compound  symmetry  case  method  remark  E$_{b}$ of the most stable configuration found (E$_{b}$ > 0 for attraction) [eV]
Cu  Fm-3m  Mo_Cu + H_i defect complex, supercell, N$_{sites}$ = 108  DFT-r2SCAN  not checked against measurements  0.216